BaSrCa4P2Bi2 in #99, P4mm ordering, 100% unlike pairs by DFT-r2SCAN → energy relative to the I4mm order 3.695 meV/atom
Ag3InAl2Se6 in I-4 by PET-MAD-S 1.6 (machine-learned potential) → shear modulus (Hill average) 16.17 GPa, Young's modulus (Hill average) 43.98 GPa, elastic constant C11 67.72 GPa, elastic constant C12 46.18 GPa, elastic constant C13 45.45 GPa, elastic constant C33 61.81 GPa
PuPt2Si2 in P4/nmm, +1.5% biaxial strain in the (001) plane, other dimensions held by DFT-r2SCAN (remark: not the ground state) → net magnetic moment 1.07 μB per atom
C14H9I in #62 by DD-RSH-CAM → calculated band gap 4.26 eV